DFT results

TiIrCu (Cmcm)
functional: HSE06
formation energy from the elements: -0.55 eV/atom